Simulation summary

In7Si2 (space group Cmce); r²SCAN; formation energy 0.04 eV/atom
Au2AgPb (space group Fm-3m); r2SCAN+rVV10; formation energy 0.01 eV/atom
Ni₃IrO₅ (space group Pmn2₁, #31); r2SCAN+U; formation energy -1.12 eV/atom
CrNbRuSe₆ (space group P-1, #2); r2SCAN+rVV10; formation energy -0.71 eV/atom
HfO(NO3)2 (space group P21/m); r2SCAN+rVV10; formation energy -1.31 eV/atom
ZrTiGe₂N₅ (space group P3m1, #156); r²SCAN; formation energy -0.89 eV/atom
Li9Ca2AlNF13 (space group I4/mmm); r²SCAN; formation energy -3.27 eV/atom
Zr₂IrSn (space group Fm-3m, #225); r²SCAN; formation energy -0.39 eV/atom
U₃N₅ (space group C2/m, #12); r²SCAN; formation energy -1.64 eV/atom
Mg₅CBi₂ (space group Pnma, #62); r2SCAN+rVV10; formation energy -0.16 eV/atom
Hg₃Ti₆N₅ (space group P6₃/mmc, #194); r²SCAN; formation energy -1.40 eV/atom
PdGa₂O₅ (space group C2/c, #15); r2SCAN+rVV10; formation energy -1.51 eV/atom
FeHfZrS₅ (space group C2/m, #12); HSE06+D3; formation energy -1.51 eV/atom
Cr3BC (space group Pnma), no spin; r²SCAN; formation energy -0.04 eV/atom
SrZnSn₅ (space group Cmc2₁, #36); r²SCAN; formation energy -0.19 eV/atom
InSbSe₃ (space group C2/m, #12); r2SCAN+rVV10; formation energy -0.49 eV/atom
VCo₃Be₂ (space group Cmcm, #63); r²SCAN; formation energy -0.23 eV/atom
As₃F (space group P-3, #147); r2SCAN+rVV10; formation energy -0.73 eV/atom
CaAuGaO₄ (space group Pna2₁, #33); r²SCAN; formation energy -1.79 eV/atom
Li₂Mn(CO₃)₂(O₂) (space group P-1, #2); r2SCAN+U; formation energy -1.65 eV/atom
Cu₂RuTe₃ (space group Cmc2₁, #36); r2SCAN+rVV10; formation energy -0.11 eV/atom
Cs₃FeI₃Br₂F (space group P1, #1); r2SCAN+U; formation energy -1.59 eV/atom
AlWO2Cl4 (space group C2/m); r2SCAN+U+rVV10; formation energy -1.78 eV/atom
ZrNbWN₅ (space group Pbca, #61); r²SCAN; formation energy -1.07 eV/atom
IrSiO₄ (space group P2₁, #4); r²SCAN; formation energy -1.90 eV/atom
magnesium selenide (space group P-43m, #215); r2SCAN+rVV10; formation energy -1.29 eV/atom; vs experimental value: MgSe (phase not stated): formation enthalpy -65.2 kcal/mol (298 K)
BaGe₂O₄ (space group P2₁/c, #14); r²SCAN; formation energy -2.13 eV/atom
Ta2Zn4N (space group P2/m); r²SCAN; formation energy -0.38 eV/atom
BaMg4O5 (space group I-4); r²SCAN; formation energy -2.74 eV/atom
VSbF₈ (space group P-1, #2); r2SCAN+rVV10; formation energy -2.79 eV/atom
Cu₂ZrGeO₆ (space group P-1, #2); r²SCAN; formation energy -1.94 eV/atom
ZrV6O8 (space group I-42m); r2SCAN+U; formation energy -2.38 eV/atom